Calculated properties

- Mg2SeS [#166]: r2SCAN meta-GGA mean atomic volume 18.9 A^3/atom
- RbNa2LiSc4O8 [#166]: HSE06 hybrid DFT calculated electronic band gap 5.11 eV